{"formula": "VCrIr3Ni3", "sg": "P-6m2", "xc": "MACE-MPA-0 (machine-learned potential)", "remark": "without LO-TO splitting", "highest zone-center phonon [cm⁻¹]": 238}
{"formula": "cubic CaMg", "sg": "#221", "xc": "HSE12s", "remark": "without LO-TO splitting", "highest zone-center phonon [cm⁻¹]": 201}
{"formula": "tetragonal Zr3Cu", "sg": "#123", "xc": "HSE06", "remark": "without LO-TO splitting", "highest zone-center phonon [cm⁻¹]": 193}
{"formula": "rhombohedral CdAlSbSe", "sg": "#160", "case": "-3% equibiaxial strain in (0001), other strain components zero", "xc": "PBEsol", "remark": "without LO-TO splitting", "highest zone-center phonon [cm⁻¹]": 359}
{"formula": "rhombohedral Ca2MgN6C6O6", "sg": "#148", "xc": "MACE-MPA-0 (machine-learned potential)", "remark": "without LO-TO splitting", "highest zone-center phonon [cm⁻¹]": 1515}
{"formula": "cubic ScPdP", "sg": "#216", "xc": "PBEsol", "remark": "without LO-TO splitting", "highest zone-center phonon [cm⁻¹]": 265}
{"formula": "MgIn2S4", "sg": "I-42m", "case": "on the lattice of MgIn2Se4", "xc": "PBEsol", "remark": "without LO-TO splitting", "highest zone-center phonon [cm⁻¹]": 307}
{"formula": "tetragonal VRuCo2", "sg": "#123", "xc": "HSE06", "remark": "without LO-TO splitting", "highest zone-center phonon [cm⁻¹]": 271}